Relaxed structures from a DFT study of an O vacancy holding one H in amorphous In-W-Zn oxide (In:W:Zn = 3:1:2)

They can include metastable forms and reference structures, such as a clean host or a free molecule. Learned potentials proposed many of the starting structures, and made any amorphous part.

A periodic cell (HIn30O94W10Zn20, charge +1), relaxed in r2SCAN:
155
Lattice="12.6361 0 0 0 12.6361 0 0 0 12.6361" pbc="T T T"
O 2.933 6.884 0.033
Zn 11.795 0.795 0.25
In 2.591 0.04 0.407
O 9.583 5.407 0.423
In 4.813 6.11 0.417
W 12.333 10.276 0.379
O 0.982 8.963 0.542
O 10.975 11.66 0.535
O 10.078 1.654 0.645
O 4.36 4.102 0.802
O 0.824 1.338 1.087
Zn 11.613 5.489 1.052
O 11.124 8.916 1.119
In 8.889 12.219 1.079
O 3.936 1.457 1.219
O 6.785 5.872 1.24
O 6.465 9.089 1.226
O 1.127 5.362 1.32
In 9.048 8.933 1.405
In 0.996 3.316 1.632
O 6.522 12.123 1.654
O 3.476 9.436 1.829
O 6.274 2.462 2.031
Zn 2.263 6.816 2.047
In 5.186 10.583 2.009
W 4.451 2.897 2.109
O 11.695 3.696 2.292
Zn 7.032 4.265 2.391
O 0.003 10.729 2.379
O 2.396 12.046 2.417
O 4.295 6.756 2.528
O 9.174 10.673 2.628
Zn 0.591 0.182 2.66
In 10.078 2.33 2.686
Zn 12.02 8.061 2.747
O 8.716 0.778 2.812
O 11.177 6.346 2.755
In 6.376 7.693 2.835
O 2.775 3.378 2.898
O 8.456 7.687 2.911
O 8.764 4.071 3.082
In 1.902 9.988 3.108
O 11.439 0.519 3.342
Zn 9.243 6.031 3.295
In 6.739 0.796 3.359
O 1.299 7.924 3.383
O 5.3 4.253 3.52
In 10.931 11.175 3.723
O 6.356 9.666 3.839
O 4.596 11.403 3.929
O 4.637 1.619 3.982
O 1.31 1.487 4.225
In 11.579 4.79 4.217
In 3.038 0.163 4.286
O 11.325 9.156 4.261
Zn 8.137 10.469 4.286
In 4.397 5.95 4.493
O 0.945 5.059 4.579
O 10.711 2.855 4.768
O 6.231 6.886 4.786
In 2.006 3.334 4.935
O 1.857 11.076 4.882
O 6.979 11.985 4.957
O 7.446 2.161 5.096
O 9.779 5.453 5.103
Zn 8.872 3.605 5.224
Zn 1.217 6.918 5.182
In 12.014 1.353 5.258
In 5.574 3.055 5.342
W 5.441 10.493 5.383
O 9.684 10.567 5.49
O 4.185 9.251 5.59
O 3.748 4.032 5.832
H 6.323 4.665 6.002
O 3.067 6.721 5.971
W 10.8 8.771 6.031
O 11.92 12.105 6.002
O 12.132 7.556 6.071
Zn 7.224 7.696 6.216
O 9.267 7.885 6.333
O 6.808 9.64 6.386
O 2.65 0.441 6.577
In 7.543 0.57 6.553
O 0.656 2.557 6.563
O 4.833 11.719 6.632
In 1.052 11.299 6.769
O 11.789 4.791 6.866
O 5.532 1.575 7.043
Zn 9.995 5.615 7.011
Zn 10.274 11.723 7.062
O 9.483 0.866 7.211
O 8.719 4.06 7.27
In 3.447 8.429 7.381
Zn 7.026 4.956 7.497
O 11.203 9.8 7.455
In 3.692 5.124 7.641
W 4.071 0.654 7.661
O 1.789 9.567 7.675
W 0.178 3.766 7.861
O 1.703 4.706 7.858
O 7.006 6.887 8.052
O 7.167 11.964 8.182
Zn 9.396 2.549 8.3
Zn 6.897 10.055 8.356
O 3.369 2.205 8.503
O 11.382 2.649 8.631
O 5.488 4.474 8.59
O 10.363 6.514 8.673
O 3.712 6.857 8.716
O 5.07 9.28 8.661
O 0.445 11.692 8.772
O 4.057 12.32 9.131
Zn 8.602 7.223 9.208
O 1.049 2.767 9.518
O 0.266 7.708 9.513
O 12.231 4.839 9.618
In 0.83 9.795 9.561
In 5.475 7.311 9.662
O 9.826 11.724 9.659
Zn 11.624 12.409 9.668
O 8.004 2.223 9.798
O 8.005 9.048 9.752
In 7.895 0.008 9.957
W 11.619 6.674 10.122
W 2.959 2.677 10.343
In 4.437 10.576 10.295
In 6.326 3.841 10.361
O 8.371 5.681 10.485
W 12.009 3.026 10.619
In 9.827 9.877 10.649
O 4.726 2.54 10.742
O 2.55 9.798 10.661
O 10.421 7.838 10.807
O 6.4 11.228 10.812
O 11.827 1.211 10.93
O 2.676 4.336 10.942
O 10.341 3.553 10.975
O 11.909 10.078 11.121
O 5.906 5.905 11.236
O 2.386 1.393 11.38
O 5.003 8.634 11.361
O 12.226 6.174 11.812
In 6.92 9.367 11.796
In 8.797 2.416 11.861
O 7.816 0.543 12.034
Zn 1.542 5.574 12.037
O 0.253 3.509 12.085
O 7.391 3.89 12.192
W 8.067 5.805 12.264
O 8.125 7.625 12.372
O 8.729 10.314 12.417
O 4.239 11.487 12.435
Zn 5.981 12.453 12.424
In 3.02 8.973 12.483
O 0.945 11.516 12.54

A periodic cell (HIn30O94W10Zn20, charge +1), relaxed in HSE06:
155
Lattice="12.6361 0 0 0 12.6361 0 0 0 12.6361" pbc="T T T"
O 2.959 6.898 0.056
Zn 11.789 0.803 0.228
In 2.588 0.033 0.42
O 9.557 5.391 0.396
In 4.82 6.092 0.435
W 12.347 10.282 0.362
O 0.99 8.991 0.504
O 10.976 11.661 0.55
O 10.071 1.671 0.634
O 4.374 4.097 0.841
Zn 11.603 5.465 1.029
O 0.813 1.345 1.091
O 11.14 8.932 1.116
In 8.89 12.213 1.054
O 3.915 1.473 1.223
O 6.786 5.846 1.229
O 6.422 9.074 1.225
O 1.131 5.353 1.308
In 9.077 8.912 1.388
In 0.993 3.317 1.605
O 6.483 12.122 1.673
O 3.467 9.479 1.831
O 6.254 2.451 2.056
W 4.436 2.884 2.131
Zn 2.282 6.804 2.054
In 5.203 10.564 2.068
O 11.701 3.677 2.286
Zn 7.027 4.25 2.4
O 0.022 10.729 2.354
O 2.396 12.058 2.429
O 4.319 6.761 2.538
O 9.138 10.662 2.59
Zn 0.596 0.198 2.664
In 10.079 2.321 2.678
O 11.184 6.329 2.728
Zn 12.037 8.041 2.729
O 8.721 0.769 2.78
In 6.393 7.706 2.84
O 2.757 3.377 2.886
O 8.462 7.669 2.868
O 8.762 4.053 3.092
In 1.898 10.001 3.117
Zn 9.259 6.026 3.299
O 11.448 0.488 3.375
In 6.757 0.8 3.357
O 1.315 7.931 3.366
O 5.284 4.248 3.534
In 10.912 11.148 3.601
O 6.353 9.672 3.848
O 4.607 1.622 3.979
O 4.58 11.388 3.966
O 1.328 1.496 4.245
In 11.587 4.774 4.183
O 11.327 9.166 4.211
In 3.028 0.152 4.3
Zn 8.133 10.495 4.279
In 4.437 5.962 4.496
O 0.934 5.055 4.575
O 10.73 2.841 4.748
O 6.263 6.886 4.774
In 2.014 3.35 4.918
O 1.829 11.076 4.89
O 6.969 11.995 4.954
O 7.417 2.148 5.098
O 9.821 5.442 5.094
Zn 8.884 3.59 5.219
Zn 1.232 6.916 5.168
In 12.05 1.366 5.253
In 5.556 3.044 5.338
W 5.441 10.504 5.412
O 9.732 10.61 5.418
O 4.217 9.246 5.625
O 3.74 4.012 5.842
H 6.285 4.664 6
O 3.094 6.712 5.954
O 12.142 7.597 6.033
W 10.817 8.799 5.981
O 11.978 12.216 6.147
Zn 7.236 7.715 6.218
O 9.29 7.925 6.285
O 6.827 9.662 6.382
O 2.662 0.408 6.597
In 7.493 0.564 6.57
O 0.675 2.605 6.557
O 4.849 11.713 6.641
In 1.055 11.283 6.8
O 11.845 4.835 6.9
O 5.5 1.565 7.046
Zn 10.024 5.597 7.004
Zn 10.27 11.775 6.977
O 9.415 0.866 7.224
O 8.724 4.063 7.254
In 3.457 8.426 7.391
O 11.214 9.826 7.387
Zn 7.03 4.956 7.502
In 3.709 5.125 7.623
W 4.05 0.665 7.688
O 1.806 9.553 7.685
W 0.206 3.782 7.87
O 1.736 4.699 7.916
O 7.008 6.892 8.05
O 7.155 11.968 8.205
Zn 9.383 2.547 8.303
Zn 6.892 10.057 8.371
O 3.342 2.173 8.529
O 11.397 2.679 8.613
O 5.491 4.467 8.591
O 10.364 6.51 8.677
O 3.746 6.85 8.692
O 5.07 9.275 8.675
O 0.471 11.644 8.819
O 4.062 12.296 9.12
Zn 8.602 7.229 9.21
O 1.043 2.773 9.529
O 0.256 7.707 9.509
O 12.224 4.842 9.63
In 0.867 9.771 9.581
In 5.477 7.316 9.667
O 9.82 11.722 9.727
Zn 11.636 12.361 9.693
O 7.991 2.198 9.809
O 8.009 9.047 9.767
In 7.899 12.632 9.968
W 11.615 6.679 10.113
In 4.444 10.573 10.304
W 2.916 2.688 10.367
In 6.293 3.838 10.366
O 8.35 5.691 10.489
W 11.974 3.031 10.603
O 4.684 2.567 10.726
O 2.574 9.761 10.672
In 9.816 9.872 10.666
O 10.43 7.841 10.794
O 6.404 11.214 10.832
O 11.817 1.222 10.901
O 10.307 3.529 10.938
O 2.641 4.324 10.991
O 11.903 10.075 11.131
O 5.891 5.907 11.243
O 2.374 1.415 11.411
O 5.017 8.634 11.356
O 12.22 6.188 11.796
In 6.917 9.358 11.813
In 8.776 2.405 11.856
O 7.816 0.528 12.044
Zn 1.54 5.622 12.041
O 0.181 3.503 12.079
O 7.38 3.883 12.163
W 8.047 5.799 12.256
O 8.114 7.611 12.383
O 8.725 10.289 12.427
O 4.207 11.507 12.391
Zn 5.967 12.432 12.438
In 3.054 8.979 12.499
O 0.928 11.54 12.533

A periodic cell (In30O95W10Zn20), relaxed in r2SCAN:
155
Lattice="12.6361 0 0 0 12.6361 0 0 0 12.6361" pbc="T T T"
O 2.978 6.987 0.083
Zn 11.802 0.797 0.279
O 1.062 9.098 0.438
W 12.371 10.342 0.376
In 2.586 0.043 0.474
O 9.588 5.435 0.452
In 4.833 6.149 0.505
O 10.933 11.662 0.513
O 10.068 1.648 0.68
O 4.308 4.148 0.863
O 3.978 1.464 1.142
Zn 11.587 5.516 1.086
O 11.227 8.902 1.095
O 6.272 9.091 1.106
In 8.866 12.243 1.11
O 0.79 1.38 1.158
O 6.825 5.88 1.306
In 9.181 8.978 1.331
O 1.154 5.427 1.374
In 0.964 3.378 1.623
O 6.533 12.134 1.646
O 3.438 9.404 1.921
O 6.248 2.492 2.033
In 5.134 10.623 2.022
W 4.412 2.885 2.115
Zn 2.363 6.897 2.086
O 11.661 3.728 2.309
O -0.001 10.777 2.346
Zn 6.987 4.271 2.459
O 2.364 12.08 2.472
O 4.381 6.802 2.57
O 9.184 10.687 2.628
Zn 0.563 0.267 2.743
In 10.049 2.361 2.709
In 6.469 7.807 2.746
O 8.679 0.82 2.839
O 11.154 6.364 2.792
O 8.55 7.78 2.828
Zn 12.028 8.054 2.768
O 2.715 3.249 2.906
O 8.735 4.11 3.117
In 1.873 10.012 3.14
Zn 9.198 6.089 3.326
O 11.382 0.525 3.417
In 6.696 0.817 3.358
O 1.292 7.934 3.375
O 5.203 4.223 3.552
In 10.919 11.182 3.743
O 6.365 9.745 3.767
O 4.622 1.551 3.919
O 4.547 11.394 3.958
In 11.524 4.804 4.246
O 1.211 1.4 4.337
O 11.393 9.203 4.268
Zn 8.147 10.473 4.321
In 2.998 0.158 4.361
O 0.894 5.004 4.573
In 4.685 6.066 4.555
O 6.547 6.953 4.639
O 10.644 2.883 4.791
In 1.908 3.268 4.947
O 1.807 11.052 4.92
O 6.977 12.011 4.944
O 7.328 2.247 5.132
O 9.737 5.494 5.13
Zn 1.26 6.856 5.114
Zn 8.794 3.649 5.226
In 11.873 1.348 5.374
In 5.405 3.022 5.361
W 5.434 10.502 5.385
O 9.713 10.56 5.538
O 4.259 9.165 5.559
O 3.09 6.603 5.861
O 12.188 7.545 6.02
W 10.881 8.782 6.046
O 3.498 3.275 6.173
O 5.547 4.96 6.226
Zn 7.332 7.707 6.195
O 11.879 12.123 6.156
O 6.882 9.65 6.295
O 9.359 7.894 6.395
In 7.517 0.596 6.542
O 2.635 0.379 6.627
O 0.522 2.565 6.628
O 4.836 11.689 6.625
In 1.038 11.284 6.816
O 11.775 4.864 6.922
Zn 9.961 5.647 7.041
O 9.469 0.952 7.131
O 5.56 1.519 7.146
Zn 10.21 11.74 7.182
O 8.642 4.105 7.268
In 3.441 8.327 7.307
In 3.791 4.987 7.484
O 11.339 9.76 7.475
Zn 6.98 5.011 7.569
W 4.021 0.731 7.721
O 1.852 9.55 7.692
O 1.727 4.703 7.849
W 0.177 3.83 7.9
O 7.071 6.961 8.05
O 7.298 11.881 8.136
Zn 9.367 2.583 8.287
Zn 6.951 9.969 8.269
O 5.117 9.179 8.522
O 3.34 2.183 8.643
O 3.689 6.752 8.611
O 11.338 2.709 8.688
O 10.371 6.522 8.726
O 0.541 11.696 8.835
O 5.527 4.681 8.861
O 4.095 12.303 9.116
Zn 8.617 7.252 9.245
O 0.285 7.714 9.549
O 9.886 11.731 9.512
O 1.034 2.806 9.568
In 5.446 7.106 9.607
In 0.884 9.778 9.578
O 12.234 4.871 9.67
O 8.06 9.098 9.742
Zn 11.713 12.377 9.742
O 8.01 2.19 9.809
In 7.896 12.615 9.933
In 4.48 10.447 10.084
W 11.625 6.7 10.166
W 2.889 2.733 10.46
In 6.322 3.807 10.488
O 8.369 5.722 10.528
W 11.952 3.047 10.643
In 9.86 9.924 10.62
O 2.6 9.857 10.671
O 4.662 2.578 10.835
O 10.44 7.882 10.846
O 6.332 11.24 10.793
O 11.772 1.228 10.954
O 10.299 3.597 11.018
O 2.616 4.383 11.076
O 11.922 10.154 11.092
O 5.03 8.602 11.208
O 5.952 5.93 11.373
O 2.323 1.443 11.486
In 6.917 9.347 11.744
In 8.802 2.38 11.87
O 12.228 6.213 11.864
O 7.829 0.499 12.008
O 0.188 3.521 12.12
Zn 1.557 5.707 12.112
O 7.434 3.876 12.248
W 8.062 5.831 12.304
O 8.137 7.653 12.415
O 8.718 10.326 12.379
Zn 5.96 12.376 12.422
In 3.164 9.094 12.507
O 0.892 11.661 12.503
O 4.207 11.377 12.611

A periodic cell (HIn30O94W10Zn20, net moment 1 μB), relaxed in r2SCAN:
155
Lattice="12.6361 0 0 0 12.6361 0 0 0 12.6361" pbc="T T T"
O 3.025 6.991 0.08
Zn 11.852 0.731 0.203
In 2.612 0.062 0.397
O 9.651 5.54 0.393
W 12.397 10.277 0.411
In 4.861 6.106 0.486
O 10.168 1.643 0.622
O 1.083 9.005 0.574
O 11.009 11.63 0.56
O 4.415 1.347 0.732
O 4.438 4.117 0.938
O 0.848 1.323 1.03
Zn 11.674 5.569 1.068
In 8.906 12.253 1.065
O 6.895 5.955 1.235
O 11.19 8.91 1.167
O 1.202 5.414 1.316
O 6.524 9.107 1.251
In 9.112 9.001 1.437
In 0.981 3.343 1.495
O 6.546 12.141 1.692
Zn 7.464 4.144 1.791
O 3.536 9.419 1.919
W 4.464 2.639 1.967
Zn 2.327 6.929 2.028
In 5.25 10.577 2.099
O 6.28 2.806 2.336
O 11.757 3.73 2.287
O 0.087 10.774 2.391
O 2.498 12.15 2.426
O 2.729 2.88 2.575
O 4.434 6.767 2.564
Zn 0.667 0.263 2.676
O 8.729 0.873 2.744
In 10.196 2.325 2.667
O 9.209 10.739 2.652
O 11.282 6.348 2.817
Zn 12.102 8.075 2.784
In 6.479 7.697 2.851
O 8.557 7.711 2.92
O 8.9 4.079 2.982
In 1.98 10.063 3.152
O 11.468 0.548 3.313
Zn 9.33 6.034 3.287
In 6.811 0.855 3.39
O 1.376 7.952 3.417
O 4.723 1.466 3.568
In 10.991 11.208 3.733
O 6.367 9.673 3.874
O 4.575 11.371 3.982
O 1.291 1.466 4.24
In 11.663 4.75 4.262
O 11.404 9.198 4.26
Zn 8.134 10.495 4.292
In 3.084 0.234 4.391
O 4.157 4.178 4.392
O 1.066 4.956 4.583
In 4.382 6.217 4.594
O 10.726 2.841 4.773
In 2.26 3.266 4.839
O 6.326 6.86 4.799
O 1.889 11.148 4.916
O 7.002 12.018 4.979
O 7.374 2.194 5.099
O 9.803 5.407 5.083
Zn 8.847 3.597 5.17
Zn 1.213 6.867 5.18
In 12.065 1.371 5.263
In 5.449 2.943 5.536
O 9.687 10.536 5.465
W 5.441 10.554 5.45
O 4.233 9.263 5.694
O 3.609 1.865 5.88
O 11.884 12.085 5.921
O 3.005 6.795 6.048
O 12.118 7.5 6.017
W 10.815 8.751 5.997
H 6.295 4.549 6.065
Zn 7.258 7.747 6.224
O 9.276 7.871 6.275
O 6.843 9.682 6.393
In 7.492 0.599 6.631
O 0.728 2.549 6.571
O 4.815 11.843 6.596
O 11.811 4.755 6.816
In 0.967 11.241 6.792
Zn 10.024 5.588 6.993
Zn 10.221 11.747 6.956
O 2.421 0.095 7.212
O 9.478 0.881 7.204
O 5.708 1.605 7.298
O 8.721 4.065 7.253
O 11.205 9.765 7.419
Zn 7.05 4.987 7.525
In 3.419 8.475 7.479
W 3.995 0.794 7.674
In 3.736 5.176 7.691
O 1.709 9.529 7.7
W 0.238 3.758 7.821
O 1.707 4.775 7.854
O 7.051 6.955 8.051
O 7.317 11.889 8.215
Zn 9.424 2.569 8.279
Zn 6.94 10.022 8.366
O 3.395 2.381 8.566
O 11.405 2.665 8.62
O 10.375 6.53 8.634
O 5.086 9.332 8.663
O 5.597 4.707 8.773
O 3.697 6.907 8.812
O 0.259 11.617 8.781
Zn 8.65 7.276 9.196
O 4.302 12.535 9.19
O 1.063 2.844 9.532
O 0.276 7.715 9.483
O 12.228 4.883 9.596
In 0.815 9.807 9.612
Zn 11.53 12.473 9.648
In 5.511 7.288 9.685
O 8.038 2.263 9.825
O 8.016 9.083 9.797
O 9.777 11.787 9.861
In 7.832 0.033 10.021
W 11.643 6.677 10.097
In 4.445 10.667 10.233
W 3.023 2.784 10.387
In 6.473 3.873 10.42
O 8.371 5.68 10.466
W 12.027 3.062 10.587
O 2.588 9.804 10.614
In 9.845 9.889 10.704
O 4.773 2.696 10.818
O 10.401 7.826 10.761
O 11.824 1.256 10.913
O 10.359 3.628 10.935
O 6.355 11.338 10.918
O 2.681 4.437 10.982
O 11.924 9.996 11.192
O 6.014 5.958 11.35
O 5.056 8.68 11.331
O 2.443 1.467 11.39
In 8.908 2.413 11.836
O 12.275 6.244 11.806
In 6.914 9.462 11.826
Zn 1.602 5.729 12.048
O 7.79 0.631 12.091
O 0.25 3.549 12.065
W 8.124 5.947 12.237
O 7.532 3.907 12.325
O 8.204 7.739 12.344
In 3.147 9.122 12.501
O 8.741 10.366 12.457
O 4.152 11.339 12.467
O 0.967 11.534 12.489
Zn 5.882 12.556 12.519

A periodic cell (HIn30O94W10Zn20, net moment 1 μB), relaxed in HSE06:
155
Lattice="12.6361 0 0 0 12.6361 0 0 0 12.6361" pbc="T T T"
O 3.044 6.994 0.098
Zn 11.845 0.741 0.192
In 2.599 0.051 0.392
O 9.618 5.525 0.381
W 12.398 10.285 0.395
In 4.864 6.092 0.501
O 1.082 9.036 0.54
O 10.161 1.657 0.622
O 11.005 11.633 0.57
O 4.384 1.353 0.72
O 4.46 4.109 0.948
O 0.846 1.33 1.029
Zn 11.669 5.546 1.047
In 8.906 12.248 1.056
O 6.888 5.94 1.231
O 11.197 8.928 1.164
O 1.204 5.399 1.303
O 6.485 9.095 1.258
In 9.13 8.986 1.432
In 0.982 3.339 1.483
O 6.516 12.14 1.704
Zn 7.455 4.136 1.802
O 3.527 9.459 1.909
W 4.456 2.623 1.954
Zn 2.337 6.907 2.037
In 5.258 10.566 2.138
O 6.271 2.785 2.316
O 11.764 3.707 2.284
O 0.098 10.775 2.37
O 2.498 12.156 2.421
O 2.74 2.913 2.564
O 4.442 6.761 2.584
O 9.191 10.729 2.63
Zn 0.671 0.271 2.672
O 8.722 0.864 2.728
In 10.194 2.312 2.668
O 11.29 6.334 2.79
Zn 12.11 8.063 2.774
In 6.484 7.703 2.859
O 8.551 7.692 2.885
O 8.901 4.06 2.986
In 1.974 10.074 3.151
O 11.472 0.528 3.332
Zn 9.346 6.027 3.284
In 6.809 0.866 3.387
O 1.384 7.958 3.4
O 4.709 1.467 3.54
In 10.983 11.191 3.656
O 6.37 9.678 3.887
O 4.573 11.367 4.004
O 1.306 1.484 4.232
In 11.671 4.735 4.229
O 11.406 9.21 4.228
Zn 8.135 10.524 4.288
In 3.082 0.231 4.383
O 4.141 4.188 4.463
O 1.057 4.946 4.585
In 4.4 6.218 4.612
O 10.745 2.829 4.759
In 2.264 3.268 4.839
O 6.328 6.875 4.8
O 1.875 11.157 4.91
O 6.995 12.03 4.979
O 7.343 2.19 5.1
O 9.843 5.398 5.072
Zn 8.859 3.587 5.171
Zn 1.222 6.863 5.174
In 12.096 1.379 5.253
O 9.724 10.57 5.42
W 5.448 10.567 5.465
In 5.439 2.941 5.563
O 4.256 9.283 5.726
O 3.616 1.834 5.87
O 3.017 6.819 6.036
O 12.114 7.524 5.982
W 10.824 8.771 5.964
O 11.926 12.148 5.996
H 6.282 4.55 6.066
Zn 7.26 7.766 6.234
O 9.288 7.907 6.242
O 6.853 9.707 6.396
In 7.453 0.596 6.645
O 0.739 2.575 6.568
O 4.836 11.848 6.599
O 11.851 4.776 6.847
In 0.977 11.238 6.81
Zn 10.222 11.803 6.889
Zn 10.053 5.578 6.987
O 2.437 0.077 7.217
O 9.423 0.893 7.206
O 8.73 4.074 7.243
O 5.691 1.61 7.309
O 11.225 9.769 7.369
Zn 7.057 4.989 7.542
In 3.428 8.477 7.485
W 3.987 0.791 7.684
In 3.755 5.181 7.702
O 1.729 9.531 7.707
W 0.259 3.764 7.83
O 1.733 4.76 7.886
O 7.048 6.963 8.06
O 7.309 11.902 8.237
Zn 9.416 2.573 8.284
Zn 6.933 10.034 8.385
O 3.373 2.35 8.576
O 11.417 2.686 8.612
O 10.379 6.528 8.64
O 5.083 9.335 8.68
O 5.611 4.684 8.785
O 3.728 6.911 8.801
O 0.273 11.58 8.808
Zn 8.65 7.279 9.203
O 4.304 12.514 9.171
O 1.055 2.848 9.539
O 0.266 7.715 9.484
O 12.222 4.884 9.605
In 0.84 9.79 9.62
In 5.516 7.303 9.697
Zn 11.547 12.426 9.689
O 8.023 2.249 9.844
O 8.018 9.084 9.814
O 9.777 11.776 9.9
In 7.842 0.021 10.036
W 11.639 6.681 10.091
In 4.446 10.666 10.244
W 2.998 2.778 10.39
In 6.452 3.852 10.432
O 8.358 5.69 10.475
W 12.007 3.065 10.577
O 2.599 9.782 10.624
In 9.832 9.882 10.722
O 4.742 2.7 10.804
O 10.412 7.829 10.754
O 11.821 1.265 10.896
O 10.34 3.602 10.914
O 6.361 11.322 10.928
O 2.662 4.416 10.998
O 11.914 10 11.197
O 5.064 8.683 11.333
O 2.433 1.471 11.391
O 6.007 5.966 11.36
In 8.893 2.407 11.843
O 12.27 6.248 11.789
In 6.91 9.454 11.845
Zn 1.607 5.746 12.047
O 7.802 0.614 12.098
O 0.205 3.543 12.06
W 8.101 5.943 12.234
O 7.521 3.902 12.308
O 8.194 7.726 12.356
O 4.126 11.357 12.423
In 3.164 9.119 12.507
O 8.735 10.344 12.471
O 0.936 11.559 12.481
Zn 5.873 12.529 12.524

A periodic cell (HIn30O94W10Zn20, charge -1), relaxed in r2SCAN:
155
Lattice="12.6361 0 0 0 12.6361 0 0 0 12.6361" pbc="T T T"
O 2.972 7.018 0.039
Zn 11.815 0.81 0.316
In 2.583 0.085 0.437
In 4.82 6.145 0.443
O 1.047 9.077 0.388
W 12.369 10.33 0.391
O 9.586 5.426 0.455
O 10.932 11.673 0.528
O 10.084 1.688 0.655
O 4.135 1.443 0.929
O 4.361 4.162 0.889
O 0.849 1.428 1.118
Zn 11.625 5.48 1.102
O 11.193 8.904 1.113
O 6.16 8.959 1.115
In 8.862 12.177 1.05
O 6.802 5.859 1.282
O 1.188 5.437 1.39
In 9.139 8.893 1.377
O 6.57 12.053 1.638
In 1.056 3.394 1.744
O 6.384 2.549 1.914
O 3.381 9.39 1.913
W 4.538 2.789 2.029
Zn 2.344 7.008 2.033
In 5.121 10.575 2.009
O 11.714 3.724 2.331
O 0.026 10.765 2.351
Zn 7.009 4.313 2.513
O 4.325 6.752 2.54
O 2.417 12.164 2.463
O 9.175 10.632 2.608
Zn 0.634 0.306 2.723
In 10.088 2.345 2.689
O 8.784 0.731 2.8
O 11.184 6.35 2.812
In 6.368 7.72 2.82
Zn 12.024 8.07 2.755
O 2.866 3.156 2.912
O 8.459 7.705 2.891
O 8.775 4.08 3.112
In 1.908 10.093 3.191
O 11.449 0.549 3.332
In 6.82 0.785 3.304
Zn 9.249 6.048 3.337
O 1.27 7.996 3.364
O 4.833 1.492 3.633
O 5.278 4.165 3.632
In 10.907 11.223 3.698
O 6.313 9.684 3.769
O 4.548 11.41 3.902
O 11.346 9.217 4.234
O 1.256 1.536 4.273
In 11.584 4.766 4.287
Zn 8.1 10.428 4.255
In 3.09 0.302 4.358
In 4.412 5.932 4.478
O 0.979 4.965 4.579
O 6.267 6.836 4.749
O 10.684 2.841 4.793
O 1.865 11.209 4.925
O 6.984 11.974 4.929
O 7.434 2.127 5.064
In 2.165 3.306 5.087
O 9.763 5.443 5.138
Zn 1.162 6.897 5.081
Zn 8.833 3.584 5.242
In 12.022 1.37 5.289
In 5.488 2.872 5.386
W 5.402 10.574 5.367
O 9.653 10.566 5.45
O 4.154 9.318 5.568
O 3.625 1.896 5.848
O 2.983 6.804 5.814
O 12.083 7.54 5.997
W 10.771 8.782 5.981
O 11.869 12.097 5.968
H 6.272 4.456 6.073
Zn 7.208 7.698 6.169
O 9.238 7.899 6.254
O 6.789 9.637 6.292
O 4.794 11.851 6.527
In 7.491 0.545 6.578
O 0.649 2.561 6.643
In 0.973 11.273 6.811
O 11.764 4.785 6.879
Zn 9.983 5.612 7.05
Zn 10.225 11.733 7.019
O 2.422 0.136 7.189
O 9.447 0.864 7.215
O 5.713 1.584 7.259
O 8.712 4.056 7.297
In 3.378 8.409 7.289
In 3.635 5.066 7.356
O 11.148 9.783 7.422
Zn 7.008 4.936 7.501
W 4.001 0.823 7.665
O 1.728 9.536 7.694
W 0.152 3.776 7.907
O 1.647 4.755 7.945
O 7.047 6.907 7.999
O 7.298 11.809 8.153
Zn 9.379 2.528 8.32
Zn 6.934 9.93 8.271
O 3.672 6.787 8.535
O 5.058 9.232 8.499
O 3.362 2.372 8.562
O 11.347 2.665 8.684
O 5.509 4.716 8.711
O 10.366 6.573 8.681
O 0.252 11.615 8.793
O 4.332 12.502 9.135
Zn 8.591 7.235 9.216
O 1.007 2.829 9.594
In 5.412 7.131 9.554
O 0.267 7.718 9.567
In 0.816 9.802 9.604
O 12.162 4.874 9.673
O 7.968 2.197 9.806
O 8 9.049 9.759
O 9.758 11.769 9.803
Zn 11.559 12.407 9.791
In 4.463 10.56 10.041
In 7.796 12.617 9.956
W 11.606 6.695 10.166
W 2.943 2.761 10.401
In 6.358 3.84 10.35
O 8.386 5.732 10.515
O 2.576 9.965 10.632
W 11.972 3.055 10.684
In 9.797 9.891 10.686
O 4.703 2.65 10.805
O 10.401 7.855 10.851
O 6.31 11.234 10.854
O 11.824 1.24 10.993
O 10.28 3.556 10.981
O 2.616 4.385 11.071
O 11.877 10.111 11.143
O 4.974 8.639 11.151
O 5.929 5.943 11.293
O 2.395 1.408 11.367
In 6.852 9.315 11.774
In 8.774 2.381 11.872
O 12.225 6.226 11.867
O 7.771 0.531 12.04
Zn 1.554 5.696 12.116
O 0.158 3.568 12.165
O 7.414 3.903 12.17
W 8.062 5.804 12.296
O 8.113 7.634 12.425
O 8.658 10.269 12.442
In 3.159 9.14 12.459
O 0.884 11.659 12.522
Zn 5.907 12.419 12.463
O 4.176 11.347 12.631
